{"compound": "1T-PdS2", "method": "r²SCAN+D3(BJ)", "density of electronic states g(E) within roughly 0.4 eV on either side of the Fermi level [states/eV per atom]": 0.302}
{"compound": "Pt3Ag", "space_group": "P-6m2, hexagonal", "system": "Cu_Ag defect, sublattice concentration 1/9", "method": "r²SCAN+SOC", "density of electronic states g(E) within roughly 0.4 eV on either side of the Fermi level [states/eV per atom]": 0.965}
{"compound": "LaOs4As12", "space_group": "Im-3", "system": "neutral As vacancy, 34-atom cell", "method": "DFT-PBEsol", "density of electronic states g(E) within roughly 0.4 eV on either side of the Fermi level [states/eV per atom]": 0.220}
{"compound": "VMo2CrN4", "space_group": "P-6m2", "system": "W substituting for Mo, 1 in 8", "method": "WC", "density of electronic states g(E) within roughly 0.4 eV on either side of the Fermi level [states/eV per atom]": 0.480}
{"compound": "Y6In2O", "space_group": "Fm-3m, cubic", "system": "neutral V_In defect, 36-atom simulation cell", "method": "DFT-PBEsol", "density of electronic states g(E) within roughly 0.4 eV on either side of the Fermi level [states/eV per atom]": 0.928}
{"compound": "IrPdCuGa", "space_group": "F-43m, cubic", "method": "GAM", "density of electronic states g(E) within roughly 0.4 eV on either side of the Fermi level [states/eV per atom]": 0.446}
{"compound": "Pt2Ge", "space_group": "P31m, trigonal", "system": "Be_Ge defect (site 1 of 2), sublattice concentration 1/9", "method": "N12", "density of electronic states g(E) within roughly 0.4 eV on either side of the Fermi level [states/eV per atom]": 0.333}
{"compound": "MgAu6In", "space_group": "P-6m2, hexagonal", "system": "neutral V_Au defect (site 1 of 2), 24-atom simulation cell", "method": "DFT (r2SCAN)", "density of electronic states g(E) within roughly 0.4 eV on either side of the Fermi level [states/eV per atom]": 0.324}
{"compound": "PtAu7", "space_group": "Fm-3m, cubic", "method": "SOGGA11", "density of electronic states g(E) within roughly 0.4 eV on either side of the Fermi level [states/eV per atom]": 0.280}
{"compound": "Pd5BiSe", "space_group": "P4/mmm, tetragonal", "system": "Pb_Bi defect, sublattice concentration 1/4", "method": "mBEEF", "remark": "doubtful: the average over energy may be far from the value at the Fermi level itself, and can even change the other way", "density of electronic states g(E) within roughly 0.4 eV on either side of the Fermi level [states/eV per atom]": 0.599}
{"compound": "YCd7Se8", "space_group": "Fmm2, orthorhombic", "system": "near configuration", "method": "hybrid DFT (HSE06)", "density of electronic states g(E) within roughly 0.4 eV on either side of the Fermi level [states/eV per atom]": 0.134}
{"compound": "Sr2PtPd3Ga4", "space_group": "P-4m2, tetragonal", "system": "neutral V_Pd defect (4-fold site), 30-atom simulation cell", "method": "OFR2", "density of electronic states g(E) within roughly 0.4 eV on either side of the Fermi level [states/eV per atom]": 0.485}
{"compound": "PtAuCuIn", "space_group": "I-4m2, tetragonal", "system": "Fe_Pt defect, sublattice concentration 1/8", "method": "BEEF-vdW", "density of electronic states g(E) within roughly 0.4 eV on either side of the Fermi level [states/eV per atom]": 0.361, "spin polarization ratio near the Fermi energy [%]": -11.04, "largest on-site spin moment [μB]": 2.571}
{"compound": "Hf3SnSe6Te2", "space_group": "Cm, monoclinic", "method": "rev-vdW-DF2", "density of electronic states g(E) within roughly 0.4 eV on either side of the Fermi level [states/eV per atom]": 0.209}
{"compound": "Nb3TiC2Sn2", "space_group": "P3m1, trigonal", "system": "Al_Sn defect (next to 6 Nb and 6 Sn), sublattice concentration 1/8", "method": "r²SCAN+SOC", "density of electronic states g(E) within roughly 0.4 eV on either side of the Fermi level [states/eV per atom]": 0.505}
{"compound": "Cs2IrFCl5", "space_group": "I4mm", "method": "DFT (r2SCAN)", "density of electronic states g(E) within roughly 0.4 eV on either side of the Fermi level [states/eV per atom]": 0.433, "spin polarization ratio near the Fermi energy [%]": -77.40, "largest on-site spin moment [μB]": 0.516}
{"compound": "LaAg4Zn8", "space_group": "C2/m", "system": "neutral C interstitial, 26-atom cell", "method": "DFT-PBEsol", "density of electronic states g(E) within roughly 0.4 eV on either side of the Fermi level [states/eV per atom]": 0.406}
{"compound": "Sc6Ru5Fe", "space_group": "C2/m, monoclinic", "method": "BEEF-vdW", "density of electronic states g(E) within roughly 0.4 eV on either side of the Fermi level [states/eV per atom]": 0.895, "spin polarization ratio near the Fermi energy [%]": -33.55, "largest on-site spin moment [μB]": 2.272}
{"compound": "Ni5Ag3", "space_group": "Cmmm", "method": "DFT (LDA)", "density of electronic states g(E) within roughly 0.4 eV on either side of the Fermi level [states/eV per atom]": 1.512, "spin polarization ratio near the Fermi energy [%]": -36.70, "largest on-site spin moment [μB]": 0.414, "magnetocrystalline anisotropy energy (positive for an easy axis) [meV atom⁻¹]": 0.017, "MAE density (easy axis if positive) [MJ/m³]": 0.228, "element-resolved orbital moment for the most magnetic element [μB]": 0.045}
{"compound": "Si6C5Ge", "space_group": "Pm, monoclinic", "system": "B_C defect (site 3 of 5), sublattice concentration 1/10", "method": "DFT (r2SCAN)", "density of electronic states g(E) within roughly 0.4 eV on either side of the Fermi level [states/eV per atom]": 0.038}
{"compound": "Ti2Ir6B", "space_group": "Fm-3m, cubic", "system": "Nb_Ti defect, sublattice concentration 1/8", "method": "r²SCAN-L", "density of electronic states g(E) within roughly 0.4 eV on either side of the Fermi level [states/eV per atom]": 0.449}
{"compound": "ordered Zr0.8Ti0.2N", "space_group": "I4/m, tetragonal", "system": "neutral V_Zr defect, 30-atom simulation cell", "method": "BEEF-vdW", "density of electronic states g(E) within roughly 0.4 eV on either side of the Fermi level [states/eV per atom]": 0.293}
{"compound": "Zr6Al2P", "space_group": "P-62m, hexagonal", "method": "DFT (r2SCAN)", "density of electronic states g(E) within roughly 0.4 eV on either side of the Fermi level [states/eV per atom]": 0.918}
{"compound": "La2Pt4Ga3Al", "space_group": "P-4m2", "method": "WC", "density of electronic states g(E) within roughly 0.4 eV on either side of the Fermi level [states/eV per atom]": 0.675}
{"compound": "Ti2NAs", "space_group": "P63/mmc, hexagonal", "system": "Bi_Ti defect, sublattice concentration 1/16", "method": "mBEEF", "density of electronic states g(E) within roughly 0.4 eV on either side of the Fermi level [states/eV per atom]": 0.411}
{"compound": "Ir2Cu3Al3", "space_group": "P3m1, trigonal", "system": "neutral V_Ir defect (next to 4 Al and 7 Cu), 32-atom simulation cell", "method": "optB88-vdW", "density of electronic states g(E) within roughly 0.4 eV on either side of the Fermi level [states/eV per atom]": 0.388}
{"compound": "Cu3Sn", "space_group": "I4/mmm, tetragonal", "method": "r²SCAN+D3(BJ)-ATM", "density of electronic states g(E) within roughly 0.4 eV on either side of the Fermi level [states/eV per atom]": 0.269}
{"compound": "Bi3Te2Se2", "space_group": "C2/m, monoclinic", "system": "Br_Se defect, with 10% bromine", "method": "DFT (LDA)", "density of electronic states g(E) within roughly 0.4 eV on either side of the Fermi level [states/eV per atom]": 0.394}
{"compound": "SnGe11", "space_group": "Pmm2, orthorhombic", "system": "neutral V_Ge defect (site 3 of 7), 24-atom simulation cell", "method": "DFT-PBEsol", "density of electronic states g(E) within roughly 0.4 eV on either side of the Fermi level [states/eV per atom]": 0.220}
{"compound": "V2AlN", "space_group": "P63/mmc, hexagonal", "method": "MS-B86bl", "density of electronic states g(E) within roughly 0.4 eV on either side of the Fermi level [states/eV per atom]": 0.707}
{"compound": "ordered NiTe0.5Se1.5", "system": "2D sheet", "method": "r²SCAN+rVV10", "density of electronic states g(E) within roughly 0.4 eV on either side of the Fermi level [states/eV per atom]": 0.447}
{"compound": "Mn3GeC", "space_group": "Pm-3m, cubic", "method": "mTASK", "density of electronic states g(E) within roughly 0.4 eV on either side of the Fermi level [states/eV per atom]": 0.491, "spin polarization ratio near the Fermi energy [%]": -25.39, "largest on-site spin moment [μB]": 3.293}